Simulation summary

[r2SCAN+rVV10] low-cristobalite SiO2(101) (single-silanol coverage: 4.9 nm⁻²), band of the Si-O stretch of OH bonded to Si (the lower in wavenumber of 2 such; one mode per cell) at the reacting site after the step Zn-O-H* + HfCl4 → Zn-O-HfCl3* + HCl (earlier: ZnMe2 binds at O-H and loses Me as CH4, then H2O replaces the grafted group's Me with OH, releasing CH4), A_cell = 1.6 nm² (remark: not checked against measurements; the product may have lower forms): IR intensity per cell with the field normal to the surface = 49 km/mol
[r2SCAN ΔSCF on r2SCAN+rVV10 geometries] hydroxylated monoclinic HfO2(001), with 7.6 bridging OH per nm², S atom (bonded to H and C, and to Hf of the surface; accepting an H bond from O) of intact adsorbed EtSH, coverage 0.95 per nm² (remark: not checked against measurements): S 2p3/2 binding energy minus that of S attached to H and C in gaseous CH3CH2SH = -0.17 eV, initial-state part of the S 2p3/2 shift (relative to S bonded to H and C in gaseous EtSH) = 1.31 eV, final-state (screening) part of the S 2p3/2 shift (relative to S bonded to H and C in gaseous EtSH) = -1.48 eV
[TASK] C_O-H complex near the a-HfO2/a-InGa3Zn2O8 interface, 0.1 Å into the a-HfO2 from interface 1 (remark: one site in one model; one charge is only metastable; includes a wider rearrangement of the stack; its depth differs with its charge; the same calculation in HSE06 missed its lab check): +5/+4 CTL referenced to the VBM of amorphous InGa3Zn2O8 = 3.75 eV
[HSE] 3C-SiC (F-43m), O on C's site next to a vacancy of Si, in its lowest form at each charge (remark: the spin is unsure; not checked against measurements): relaxation volume in charge state 0 = -1.1 Å³, rate of change of formation energy with (001) in-plane biaxial tensile strain at charge 0 = 21 meV/%, rate of change of the formation energy with uniaxial-stress tensile strain along [110], q = 0, lowest value over orientations = -22 meV/%, rate of change of the formation energy with uniaxial-stress tensile strain along [110], q = 0, highest value over orientations = 45 meV/%